Simulation summary

compound	symmetry	system	theory	remark	result	experimental value
ordered Cd0.4Zn0.6Te	R3m	-	DFT-HSE06	-	theoretical band gap 1.71 eV	Cd0.4Zn0.6Te (alloy, zinc blende, F-43m): optical gap = 1.7 eV (film, direct; thermally evaporated, annealed at 400 C in Ar, UV-VIS-NIR spectroscopy)
Zr3MnO	Pm-3m	-	HISS	-	density of states within about 0.2 eV of the Fermi level 0.502 states/eV per atom; spin polarisation near the Fermi level -31.88 %; largest spin moment on one atom 4.528 μB	-
Cs2OsO2F4	C2/m	ε_[001] = +1.2%, uniaxial	DFT-PBEsol	without LO-TO splitting	highest zone-center phonon frequency 927 cm-1	-
PbCdSn2Te4	P2/m	ε_[001] = -1.6%, uniaxial	DFT-r2SCAN	-	longest distance from Te to its first shell of neighbours 3.223 Å; mean transverse strain 0.536 %	-
V2AlC	R-3m	-	RPA@r2SCAN	-	energy relative to the P63/mmc structure 86.71 meV/atom	-
Na2Pb2S3	C2/m	+1.5% uniaxial deformation along [001], cell otherwise fixed	PET-OMAD-S (machine-learned potential)	-	energy relative to the unstrained cell 0.688 meV/atom; uniaxial stress, positive in tension 0.518 GPa	-
ScZrN2	P4/mmm	-	DFT-PBEsol	without LO-TO splitting	highest zone-center phonon frequency 510 cm-1	-
NbCu3	I4/mmm	-	DFT (LDA)	-	density of states within about 0.2 eV of the Fermi level 0.356 states/eV per atom; mean Fermi velocity 4.121 10⁵ m/s; shear modulus (Hill average) 57.33 GPa; Young's modulus (Hill average) 157.1 GPa; Poisson's ratio (Hill average) 0.370; longitudinal speed of sound in a polycrystal 5.435 km/s	-